Simulation summary

Formula  Case  Method  Remark  Energy barrier with respect to the adsorbed state [eV]
clean TiN (100) facet  reaction [C2H5S]* + Ru(tmm)(CO)3 → [C2H5S]Ru(tmm)(CO)2* + CO (Ru(tmm)(CO)3 = tricarbonyl(trimethylenemethane)ruthenium) at a full inhibitor layer of diethyl disulfide (bound by Et2S2 → 2 C2H5S*; 2.8 per nm²), 1.78 nm² cell  r2SCAN+rVV10  not checked against measurements; a higher saddle may lie on the way; from a constrained structure, not a true saddle; its electronic state is in doubt  2.50